| compound | system | theory | remark | result |
|---|---|---|---|---|
| oxygen vacancy with 2 incorporated fluorine atoms near the interface of amorphous Al2O3 on amorphous InGaZnO4 | 0.7 Å into the amorphous InGaZnO4 from interface 2 | DFT-HSE06 | one site in one model; a metastable level; this method missed its lab check | transition level above valence band of amorphous InGaZnO4 (+2/+1) 1.41 eV; transition level above valence band of amorphous InGaZnO4 (+1/0) 1.31 eV |
| amorphous Al2O3 with 7.2 OH per nm² | reaction O-[C2H5]* + MoCl5 → O-MoCl4* + [C2H5]Cl at a full inhibitor layer of iodoethane (bound by EtI + H* → C2H5* + HI; 4.5 per nm²), 1.11 nm² cell, gas at 10 Pa | transition-state theory on HSE06-D3(BJ)//r2SCAN+rVV10 | not checked against measurements; from a constrained structure, not a true saddle; one patch of a glass that a learned potential made; the slab has a lower form; with estimated vibrations | log10 of the net rate per site in s⁻¹, ignoring competing reactions (250 °C) -20.6; log10 of the net rate per site in s⁻¹, ignoring competing reactions (400 °C) -16.5; log10 of the net rate per site in s⁻¹, ignoring competing reactions (550 °C) -13.9 |
| gaseous TMDSO | name: 1,1,3,3-tetramethyldisiloxane | binary-encounter-Bethe (BEB) theory on Hartree-Fock orbitals with an ωB97M-V threshold | not checked against measurements | total electron-impact ionization cross section at 12 eV 0.266 Å²; total electron-impact ionization cross section at 15 eV 1.62 Å²; total electron-impact ionization cross section at 20 eV 6.09 Å²; total electron-impact ionization cross section at 30 eV 12.7 Å²; total electron-impact ionization cross section at 50 eV 18.1 Å²; total electron-impact ionization cross section at 70 eV 19.2 Å² |
| gas-phase reaction BH2(OiPr) → BH(OiPr) + H | - | PBE0-D3(BJ) | - | B-H distance to the leaving ligand in the reactant 1.203 Å; total Wiberg-Mayer bond order to the leaving ligand 0.97; relaxed force constant of the bond that breaks 355 N/m; Bader charge on the leaving ligand in the reactant -0.64 e; electronic dissociation energy to unrelaxed fragments 441 kJ/mol |